First-principles data

* Pd$_{2}$CaPGe (#107): DFT-r2SCAN electrical resistivity at 300 K 29.0 μΩ-cm
* Sr2CaCu (P4mm), on the lattice of Sr2CaAu: DFT-PBEsol electrical resistivity at 300 K 26.0 μΩ-cm
* Mg3Rh2PdIn3 (P-62m): DFT-PBEsol electrical resistivity at 300 K 16.3 μΩ-cm
* ordered W$_{0.5}$Mo$_{0.5}$Si$_{0.5}$Ge$_{1.5}$ (#38): DFT-PBEsol electrical resistivity at 300 K 23.2 μΩ-cm